Simulation summary

Within a calculation of effective masses (r2SCAN on HSE06's structure, without spin-orbit coupling), Be2 N3 Sb1 in No. 36 is found to have an effective hole mass m_h* along the direction of smallest mass of 0.54 m0, a hole effective mass in the heaviest direction of 2.01 m0, a splitting between the top two valence bands at the VBM of 0.09 eV, a min[E_CB2(k) − E_CB1(k)] for k near the CBM (r2SCAN) of 1.38 eV and a minimum VB1–VB2 splitting over states near the VBM of 0.03 eV.